Calculated properties

- GaMgY (space group P63mc), under an applied pressure of 4 GPa: r²SCAN (remark: without LO-TO splitting) highest Γ-point phonon frequency 319 cm^-1
- Al4InN2As3 (space group I-4m2): LAK ΔEf -0.48 eV per atom